First-principles data

Crystal; Symmetry; Functional; Calculated smallest direct gap including spin–orbit coupling (SOC) [eV]
monoclinic Ca₄SiI₄; C2/m; r2SCAN+rVV10; 0.86